First-principles data

1. gas-phase reaction NbCl5(PH3) → NbCl5 + PH3: a collision-limit estimate on CCSD(T)//PBE0-D3(BJ) (remark: not checked against measurements) upper limit of log10 k∞ (k∞ in s⁻¹) at 200 °C 11.0, upper limit of log10 k∞ (k∞ in s⁻¹) at 300 °C 12.0
2. aqueous [Pb(C2HO4)(H2O)2]⁺, seesaw, singlet, ligand bound by 2 carboxyl O, protonated at carboxyl O; ligand, in any protonation state: oxalate: B3LYP-D4/C-PCM with 12 explicit outer waters average Pb–O(carboxyl) bond length 2.530 angstrom, average lead–water bond length 2.451 angstrom, total number of HBs donated to the outer solvating waters 5, number of solute–outer water hydrogen bonds with the solute as acceptor 5